DFT results

When Sn on Ga's site next to interstitial O in InGaZnO4 (space group P2/m) (Ga and Zn ordered in rows, charge -1, Cs symmetry) is calculated with PBEsol at r²SCAN's lattice (remark: further local modes may be missing), the mean distance from O to 2 Zn neighbours (for the defect's O) is 1.873 Å.